{"compound": "rhombohedral gallium trifluoride", "system": "aluminum substituting for gallium, defect formation energy minimized over growth conditions", "method": "r²SCAN with HSE06 band edges", "defect formation energy of the 0 charge state for EF at the valence band edge [eV]": -0.07}
{"compound": "monoclinic ordered In0.125Ga0.875N", "space_group": "Cm, #8", "system": "antisite gallium on the indium sublattice, μi fixed by the host's decomposition phases", "method": "r²SCAN with HSE06 band edges", "remark": "Its formation energy is below zero at every Fermi level, so either the crystal takes up this defect in bulk, or a competing phase that would limit it isn't listed", "defect formation energy of the 0 charge state for EF at the valence band edge [eV]": -0.55}
{"compound": "monoclinic Nb2ZrZnO8", "space_group": "P2, #3", "system": "antisite zirconium on the zinc sublattice, defect formation energy minimized over growth conditions", "method": "r²SCAN with HSE06 band edges", "remark": "further charges may be stable", "defect formation energy of the +2 charge state for EF at the valence band edge [eV]": -7.51, "defect formation energy of the +1 charge state for EF at the valence band edge [eV]": -3.49}
{"compound": "Cu3PSe4", "space_group": "I-42m", "system": "interstitial Cu, in the growth that favours it most", "method": "r²SCAN with HSE06 band edges", "remark": "further charges may be stable", "defect formation energy of the +1 charge state for EF at the valence band edge [eV]": 0.78, "defect formation energy of the -1 charge state for EF at the valence band edge [eV]": 2.42, "defect formation energy of the -2 charge state for EF at the valence band edge [eV]": 3.77}